Calculated properties

1. zinc-blende AlP, at 300 K within the relaxation time approximation: PBEsol (partly with r2SCAN force constants) + Boltzmann transport (3- and 4-phonon and isotope scattering) 10% accumulation frequency of the lattice thermal conductivity 0.86 THz, 50% accumulation frequency of the lattice thermal conductivity 2.7 THz, 90% accumulation frequency of the lattice thermal conductivity 5.6 THz
2. dissociation of adsorbed SiI₃ into SiI₂* and I* on Si-terminated CoSi₂(111): rev-vdW-DF2 (remark: not checked against measurements) reaction energy with each species adsorbed separately -0.42 eV